Relaxed structures from a DFT study of vanadium (V, which isn't a vacancy) on Mg's site in Mg3CdTe4 (P-43m)

They can include metastable forms and reference structures, such as a clean host or a free molecule. Learned potentials proposed many of the starting structures, and made any amorphous part.

A periodic cell (Cd6Mg17Te24V, charge -3, net moment 4 μB), relaxed in DD-RSH-CAM:
48
Lattice="6.4584 -6.4584 6.4584 6.4584 -6.4584 -6.4584 6.4584 12.9167 0" pbc="T T T"
Cd 6.512 -6.436 -6.406
Te 8.168 -4.834 -4.806
Te 8.091 1.643 -4.827
Te 11.238 4.8 -4.842
Mg 9.746 -6.482 -3.28
V 6.372 -3.286 -3.285
Mg 9.718 -0.014 -3.263
Mg 9.639 6.461 -3.259
Mg 12.91 -3.219 -3.187
Mg 12.903 3.246 -3.249
Te 8.277 -1.834 -1.872
Te 8.09 -8.087 -1.697
Te 4.77 1.619 -1.71
Te 11.244 1.701 -1.674
Te 8.087 4.763 -1.695
Te 11.172 8.057 -1.659
Te 11.275 -11.273 -1.607
Te 11.307 -4.851 -1.618
Te 14.524 -1.612 -1.611
Cd 6.704 -0.057 -0.167
Cd 12.852 6.471 -0.081
Mg 9.668 -3.253 -0.021
Mg 3.247 -3.237 0.023
Mg 16.115 -3.24 -0.034
Cd 12.835 0.011 0.043
Mg 3.239 3.172 -0.019
Mg 9.663 3.236 0.033
Mg 16.105 3.267 -0.015
Cd 6.516 6.428 0.006
Cd 12.873 -6.507 0.064
Te 11.182 -8.078 1.622
Te 8.023 -4.808 1.602
Te 4.867 -1.65 1.603
Te 14.518 1.693 1.647
Te 4.846 4.788 1.606
Te 11.184 -1.656 1.699
Te 8.135 1.716 1.746
Te 11.266 4.832 1.651
Te 8.108 8.097 1.679
Mg 9.613 -6.437 3.182
Mg 12.848 -3.261 3.21
Mg 6.422 -3.226 3.225
Mg 12.878 3.242 3.247
Mg 9.636 0.016 3.298
Mg 9.693 6.45 3.27
Te 14.534 4.798 4.823
Te 8.06 -1.659 4.86
Te 11.293 1.62 4.853

A periodic cell (Cd6Mg17Te24V, charge -2, net moment 3 μB), relaxed in DD-RSH-CAM:
48
Lattice="6.4584 -6.4584 6.4584 6.4584 -6.4584 -6.4584 6.4584 12.9167 0" pbc="T T T"
Te 8.137 -4.832 -4.857
Te 11.233 -1.631 -4.812
Te 11.293 4.819 -4.833
Mg 9.65 -6.456 -3.257
V 6.438 -3.256 -3.253
Mg 12.887 -3.201 -3.234
Mg 9.641 0.003 -3.21
Mg 6.468 3.211 -3.232
Mg 12.906 3.243 -3.228
Mg 9.737 6.451 -3.198
Te 11.229 -4.781 -1.678
Te 1.699 -1.692 -1.691
Te 11.272 1.651 -1.659
Te 8.106 4.8 -1.661
Te 14.564 -1.653 -1.649
Te 8.091 -1.612 -1.617
Te 4.835 1.648 -1.641
Te 14.547 4.806 -1.64
Te 11.286 8.052 -1.578
Mg 9.719 -9.661 0
Cd 12.865 -6.445 -0.043
Mg 3.266 -3.258 -0.002
Mg 9.647 -3.203 -0.005
Mg 16.15 -3.231 0.018
Cd 0.074 -0.03 -0.038
Cd 6.467 -0.006 0.011
Cd 12.907 0.004 0.011
Mg 3.208 3.215 -0.011
Mg 9.689 3.226 -0.01
Cd 6.48 6.436 0.016
Cd 12.913 6.435 0.024
Te 11.271 -8.061 1.603
Te 14.539 -4.819 1.616
Te 14.607 1.628 1.644
Te 8.1 -4.819 1.654
Te 11.271 -1.666 1.663
Te 4.818 -1.647 1.659
Te 8.095 1.666 1.66
Te 11.274 4.777 1.673
Te 8.101 8.12 1.665
Mg 9.728 -6.468 3.201
Mg 6.46 -3.232 3.224
Mg 9.689 -0.004 3.232
Mg 12.949 3.189 3.227
Mg 9.692 6.464 3.234
Te 4.83 -4.821 4.81
Te 8.092 -1.635 4.798
Te 11.281 1.638 4.823

A periodic cell (Cd6Mg17Te24V, charge -3, net moment 4 μB), relaxed in DD-RSH-CAM:
48
Lattice="6.4584 -6.4584 6.4584 6.4584 -6.4584 -6.4584 6.4584 12.9167 0" pbc="T T T"
Te 11.271 4.827 -4.887
Te 8.109 -4.867 -4.84
Te 11.181 -1.717 -4.741
Mg 9.711 -6.432 -3.256
Mg 6.458 3.137 -3.261
Mg 9.687 6.451 -3.259
V 6.534 -3.261 -3.183
Mg 12.903 -3.225 -3.218
Mg 9.687 0.026 -3.209
Mg 12.915 3.334 -3.218
Te 8.13 4.718 -1.781
Te 14.609 -1.658 -1.715
Te 11.285 1.722 -1.709
Te 11.212 8.099 -1.662
Te 11.293 -11.259 -1.627
Te 8.122 -8.04 -1.623
Te 11.284 -4.821 -1.611
Te 8.134 -1.594 -1.614
Te 4.805 1.606 -1.642
Mg 16.164 -3.247 -0.085
Mg 9.681 3.239 -0.059
Mg 9.7 -9.653 0.027
Cd 12.867 -6.532 0.047
Mg 3.253 -3.222 0.003
Mg 9.668 -3.203 0.008
Cd 12.846 -0.061 0.02
Cd 0.037 -0.002 -0.017
Cd 6.488 -0.002 -0.011
Mg 3.215 3.187 0.023
Cd 12.855 6.495 -0.046
Cd 6.58 6.403 0.086
Te 8.067 -4.824 1.627
Te 14.568 -4.844 1.569
Te 4.855 -1.63 1.647
Te 8.097 1.674 1.635
Te 14.585 1.679 1.644
Te 11.271 4.815 1.613
Te 11.267 -8.129 1.694
Te 11.176 -1.744 1.777
Te 8.188 8.256 1.773
Mg 9.678 -6.474 3.194
Mg 6.469 -3.231 3.23
Mg 12.903 3.208 3.205
Mg 9.714 6.476 3.217
Mg 9.656 0.018 3.251
Te 8.085 -1.654 4.836
Te 11.297 1.616 4.788
Te 14.556 4.793 4.787
